Computed values

[DFT-r2SCAN] Rh4PdGa5 (P4/mmm), (101) surface, 11.6 Å film: work function = 4.1 eV